First-principles data

compound; symmetry; method; density of states within about 0.4 eV of the Fermi energy [states/eV per atom]
NiSiP2; #115; DFT-PBEsol; 0.400